Simulation summary

Task: estimate the LAK on r²SCAN geometries result for P-4m2 InAlP2 doped with 1.4×10²¹ cm⁻³ C (12.5% of the In sites) (ordered alloy, periodic neutral dopants, undoped r2SCAN lattice, site symmetry m, no SOC) (remark: not checked against measurements; another form is close in energy, and other methods may prefer it).
Answer: dopant-induced VB edge shift (host-core reference) 0.140 eV, Bloch spectral weight of the VB edge 61 %, proportion of the VBM wavefunction residing on C 4.7 %, difference in valence band edge energy between spin channels (minority minus majority) -0.015 eV, CBM energy of the doped crystal relative to the pristine CBM, after alignment at the host cores 0.061 eV and remaining spectral weight at the bottom of the conduction band 56 %

Task: estimate the DFT-HSE06 result for Re on Y's site in rhombohedral YOF (space group R-3m) (remark: spin-orbit coupling matters here, and is left out; less sure for a partly filled d or f shell; the carriers may be the host's own; a charge may not be stable; the host's gap may be too narrow).
Answer: charge-state transition level (4+/3+) referenced to the VBM 1.03 eV and charge-state transition level (4+/3+) under the CBM 5.61 eV

Task: estimate the PBE0-D3(BJ)//ωB97X-D3(BJ) result for the ligand redistribution Ta(CH3)3Cl2(g) + Zn(C2H5)2(g) → Ta(C2H5)(CH3)2Cl2(g) + Zn(C2H5)(CH3)(g) (remark: not checked against measurements).
Answer: enthalpy change of the reaction at 298 K -12.9 kJ mol⁻¹

Q: What does r²SCAN molecular dynamics give for the recoil ejection of O from the surface of fluorinated monoclinic HfO2(-111), with 18.3 F per nm² (kick along the outward normal to the O atom, which has 4 O-Hf bonds to the surface and lies 2.94 Å below the highest atom, 1.31 nm² cell at 0 K, one trajectory after a recoil of 18.95 eV)?
A: The potential energy change at 3.61 fs is 1.59 eV, the potential energy change at 7.53 fs is 5.62 eV, the potential energy change at 11.42 fs is 9.23 eV, the potential energy change at 17.45 fs is 9.95 eV, the potential energy change at 24.92 fs is 10.55 eV and the potential energy change at 35.44 fs is 13.40 eV.